Simulation summary

| Crystal | Case | Method | Remark | Et − Ev (+3/+2), In0.5Ga0.5As [eV] |
|---|---|---|---|---|
| interface-adjacent In vacancy in the Al2O3/In0.5Ga0.5As(001) heterostructure with a cation-terminated In0.5Ga0.5As surface | 3.3 Å into the In0.5Ga0.5As from interface 2, the lower cation-terminated (001) face of In0.5Ga0.5As against Al2O3, at a site bonded to 4 As | TASK | one site in one model; one charge is only metastable; the defect moves or rebonds away from this site; not converged with the cell's size; the same calculation in HSE06 missed its lab check | 0.91 |